Q: What does rev-vdW-DF2//r2SCAN+rVV10 give for the reaction 1/2 O2(g) → O(surface) on asymmetric-dimer Si0.5Ge0.5(100)-p(2×2) dosed from the pristine state to 13.1 adsorbed O per nm² (1.23 nm² surface cell) (remark: r2SCAN+rVV10 missed its lab check on metals; a rebuilt layer, which a real surface needn't reach; one random arrangement of the alloy)?
A: The mean reaction energy (from zero up to this coverage) is -4.00 eV and the mean reaction energy (from 9.8 per nm² up to this coverage) is -3.99 eV.

Task: estimate the optB88-vdW//rev-vdW-DF2 result for the reaction Ni(iPr-amd)2(g) + 2 SiH3CH3(g) → NiSi2(s) + 7 C2H2(g) + 4 HCN(g) + 14 H2(g) (iPr-amd: N,N'-diisopropylacetamidinate) (remark: this method missed its lab check, putting depositions too far uphill).
Answer: electronic reaction energy 27.12 eV, reaction free energy with each gas at 1 bar (200 °C) 8.98 eV, reaction free energy with each gas at 1 bar (300 °C) 5.90 eV and reaction free energy with each gas at 1 bar (400 °C) 2.80 eV

Q: What does hybrid DFT (HSE06) give for Al on La's site next to Y on La's site in hexagonal La2O3 (P-3m1) (charge -1, spin 1/2, about Cs symmetry, nucleus: La with 7 O at 2.34 to 2.74 Å, 3.98 Å from the atom with the most spin, mean of 2 alike) (remark: the isotropic part lacks core polarization)?
A: The principal ¹³⁹La hyperfine value (smallest in size) is 20.6 MHz, the principal ¹³⁹La hyperfine value (middle in size) is 21.5 MHz and the principal ¹³⁹La hyperfine value (largest in size) is 21.9 MHz.

Task: estimate the optB88-vdW//rev-vdW-DF2 result for HCOOH* dissociation to HCOO* + H* on CH2CHCH2/Ir(111) with 2.9 CH2CHCH2 species/nm² (surface cell area 1.03 nm²) (remark: the same calculation in rev-vdW-DF2 missed its lab check on clean surfaces' barriers; any barrier to entering the layer is left out).
Answer: energy of the transition state relative to the gas-phase reactant -0.55 eV

Task: estimate the DFT (r2SCAN) result for a Ga atom (bonded to 4 O; 3.60 Å from the defect) at an O vacancy (charge +2; the missing O was bonded to 3 Ga; nearest metals Ga at 1.8 Å, Ga at 2.5 Å, Ga at 2.5 Å, Ga at 2.5 Å and Ga at 3.1 Å) in Ga2O3 in the amorphous phase (remark: not checked against measurements; a learned potential made the glass; includes a lasting rearrangement of the glass; without the cell's charged background, about 0.2 eV higher per unit of positive charge; with the core hole its sign may differ).
Answer: initial-state Ga 1s binding-energy shift (relative to its element's mean in the defect-free film) 0.21 eV and initial-state Ga 1s binding-energy shift (relative to the same atom without the defect) 0.13 eV

Q: What does HSE06 on r2SCAN+rVV10 geometries give for (Zn, W) co-doped monoclinic Hf0.5Zr0.5O2 (P21/c) with 6.25% Zn and 6.25% W on the cation sites (σ = 0, single SQS configuration, Hf14Zr14Zn2W2O64) (remark: not checked against measurements)?
A: The highest filled level relative to the polar Pca21 phase's (aligned at the anions) is -0.03 eV and the lowest empty level relative to the polar Pca21 phase's (aligned at the anions) is -0.04 eV.

Task: estimate the PBEsol ΔSCF on r2SCAN+rVV10 geometries result for a Ta atom (in C8H24N4Ta; bonded to 4 N, and to 2 O of the surface) of the adsorbed product of the step O-H* + Ta(NMe2)5 → O-Ta(NMe2)4* + HNMe2 on hydroxylated (0001) slab of wurtzite ZnO (bridging OH: 5.6 nm⁻²) (adsorption density 0.92 nm⁻²) (remark: not checked against measurements; the slab has an unscreened polarization field; the product may have lower forms; less sure for a transition metal in a compound).
Answer: core-level Ta 4f7/2 binding-energy shift (relative to Ta bonded to 5 N in gaseous Ta(NMe2)5) -1.77 eV

Q: What does hybrid DFT (HSE06) give for a substitutional Fe impurity at the B site in cubic BAs (ground-state structure at each charge state q) (remark: the spin is unsure; not checked against measurements)?
A: The change in formation energy at a hydrostatic volume change of -1.5% (charge 0) is 216 meV, the change in formation energy at a hydrostatic volume change of +1.5% (charge 0) is -211 meV, the change in formation energy at -2% biaxial strain in the (001) plane in the most favourable orientation (charge 0) is 419 meV, the change in formation energy at +2% biaxial strain in the (001) plane in the most favourable orientation (charge 0) is -443 meV, the change in formation energy at -1% strain under uniaxial stress along [110] in the most favourable orientation (charge 0) is 103 meV and the change in formation energy at +1% strain under uniaxial stress along [110] in the most favourable orientation (charge 0) is -110 meV.